First-principles data

A Cr atom occupying a vanadium lattice site in MoV4Zr [F-43m] (1 in every 16 substituted) was studied in HISS, where its density of electronic states g(E) within roughly 0.4 eV on either side of the Fermi level equals 0.776 states/eV per atom.
Within HSE12s, SnIn2Ag5 [Pmmm] (remark: doubtful: the k-mesh, or the interpolation on it, may be too coarse) is found to have a density of electronic states g(E) within roughly 0.4 eV on either side of the Fermi level of 0.289 states/eV per atom.
A neutral Ag-site vacancy (next to 11 Ag and 1 Ir) in Ag8Ir [I4/mmm] (simulation box of 27 atoms) was studied in PBEsol, where its density of electronic states g(E) within roughly 0.4 eV on either side of the Fermi level equals 0.499 states/eV per atom.
Within rMS-RPBEl, a neutral Pd-site vacancy (site 3 of 4) in Pd9Ti2Mg [P4/mmm] (simulation box of 48 atoms) is found to have a density of electronic states g(E) within roughly 0.4 eV on either side of the Fermi level of 0.593 states/eV per atom.
Within PBEsol, a neutral Pt-site vacancy (4-fold site) in CuPt3Y2Ge4 [P-4m2] (simulation box of 30 atoms) is found to have a density of electronic states g(E) within roughly 0.4 eV on either side of the Fermi level of 0.441 states/eV per atom.
In3Pt2 [P-3m1] was studied in HSE12, where its density of electronic states g(E) within roughly 0.4 eV on either side of the Fermi level equals 0.195 states/eV per atom.
Within rev-vdW-DF2, a neutral Se vacancy (next to 3 W) in TaW3S4Se4 [Pmm2] (24-atom cell) is found to have a density of electronic states g(E) within roughly 0.4 eV on either side of the Fermi level of 0.387 states/eV per atom.
Au3Ni2Ti3 [P-62m] was studied in TASK (remark: doubtful: the average over energy may be far from the value at the Fermi level itself, and can even change the other way), where its density of electronic states g(E) within roughly 0.4 eV on either side of the Fermi level equals 0.708 states/eV per atom.